Calculated properties

- low-density amorphous InGaZnO4 (5.53 g/cm³), O atom (bonded to 3 In and 1 Ga at 1.83 to 2.48 Å), defect-free quenched configuration #8: HSE06 on r²SCAN geometries (remark: such values missed their lab check; a learned potential made the glass) NQCC C_Q for ¹⁷O -2.63 MHz